| Compound | Space group | System | Method | Remark | Surface formation energy [J m-2] |
|---|---|---|---|---|---|
| Ni6In2C | Fm-3m | (111) surface, 4.3 Å film | HISS | doubtful: it includes the strain energy of another functional's geometry | 1.7 |